Computed values

| compound | symmetry | functional | remark | enthalpy of mixing ΔH_mix from the Imm2 end members W2VSnS8 and Mo2VSnS8 [meV per atom] |
|---|---|---|---|---|
| MoWVSnS8 | Cm | HSE06+D3(BJ) | doubtful: it includes the strain energy of another functional's geometry | -1.556 |